DFT results

W_4 on bare Si(100)-p(2×2) with tilted (buckled) dimers, most stable cluster geometry obtained, surface reaction not included by DFT (PBEsol) (remark: the same calculation in r2SCAN+rVV10 missed its lab check; an atom lies within the surface; a much lower form may have been missed; rests on an intact structure that is metastable against reacting with the surface; the flat form isn't level) => ΔE per atom relative to bulk metal 1.77 eV, Eb/n relative to isolated gas-phase atoms (positive = bound) 7.37 eV, fragmentation energy, N → 2 + 2 atoms, both fragments adsorbed 2.32 eV